Computed values

Calculations on CmCoGa (P-62m) with DFT-r2SCAN yield a largest atomic moment of 6.78 μB, a magnetisation of 1.43 T and a size of the spin polarisation at Fermi level of 35 %.
Calculations on LuFe3 (R-3m) with DFT-r2SCAN yield a largest atomic moment of 2.66 μB, a magnetisation of 1.26 T, a size of the spin polarisation at Fermi level of 49 % and a lead of parallel spins over the best other order of 54 meV per magnetic atom.
Calculations on Ba2NiIrO6 (R-3m) with DFT-r2SCAN (remark: the magnetic order is undecided) yield a largest atomic moment of 1.76 μB, a magnetisation of 0.26 T and a lead of parallel spins over the best other order of -23 meV per magnetic atom.
Calculations on VPd5Se (P4/mmm) with DFT-PBEsol yield a largest atomic moment of 1.40 μB, a magnetisation of 0.18 T, a size of the spin polarisation at Fermi level of 48 % and a lead of parallel spins over the best other order of 6 meV per magnetic atom.
With DFT-r2SCAN, we obtain for Mg2CrAu (P21/m) a largest atomic moment of 3.19 μB, a magnetisation of 0.00 T and a size of the spin polarisation at Fermi level of 0.00 %.
With DFT-r2SCAN, we obtain for Li2RuNbO6 (R3) a largest atomic moment of 1.44 μB, a magnetisation of 0.00 T and a lead of parallel spins over the best other order of -48 meV per magnetic atom.
Calculations on MnCo3GaAl (P3m1) with DFT-r2SCAN yield a largest atomic moment of 3.28 μB, a magnetisation of 0.00 T, a size of the spin polarisation at Fermi level of 0.00 % and a lead of parallel spins over the best other order of -19 meV per magnetic atom.
Calculations on MnZrO4 (I41md) with DFT-r2SCAN yield a largest atomic moment of 2.45 μB, a magnetisation of 0.00 T and a lead of parallel spins over the best other order of -8 meV per magnetic atom.
Calculations on MnGa(AsO4)2 (C2/c) with DFT-HSE06 yield a largest atomic moment of 3.25 μB and a magnetisation of 0.25 T.
With DFT-r2SCAN, we obtain for IrO2 (I41/amd) a largest atomic moment of 0.20 μB, a magnetisation of 0.00 T, a size of the spin polarisation at Fermi level of 0.00 % and a lead of parallel spins over the best other order of -10.9 meV per magnetic atom.
With DFT-r2SCAN, we obtain for Nb6Mn6GeSi5 (P-62m) a largest atomic moment of 2.91 μB, a magnetisation of 0.23 T, a size of the spin polarisation at Fermi level of 9 % and a lead of parallel spins over the best other order of -65 meV per magnetic atom.
Calculations on NiTeO4 (P-421m) with r2SCAN+U yield a largest atomic moment of 1.70 μB, a magnetisation of 0.00 T and a lead of parallel spins over the best other order of -17.1 meV per magnetic atom.